{"formula": "NbWAlC", "sg": "P-3m1", "xc": "optB88-vdW", "D(E) averaged from about 0.4 eV below to about 0.4 eV above EF [states/eV per atom]": 0.432}
{"formula": "CaSc₂Pt₃", "sg": "P4/mmm", "case": "nickel substituting for platinum (14-fold site), 1 in every 12 substituted", "xc": "r2SCAN", "D(E) averaged from about 0.4 eV below to about 0.4 eV above EF [states/eV per atom]": 0.492}
{"formula": "rock salt PuBi", "case": "tungsten substituting for plutonium, 1 in every 16 substituted", "xc": "BEEF-vdW", "D(E) averaged from about 0.4 eV below to about 0.4 eV above EF [states/eV per atom]": 2.875, "spin polarisation near the Fermi level [%]": 90.29, "max. atomic spin moment ms [μB]": 5.281}
{"formula": "Ca3IrNi6B2", "sg": "C2/m", "xc": "PBEsol", "D(E) averaged from about 0.4 eV below to about 0.4 eV above EF [states/eV per atom]": 0.543}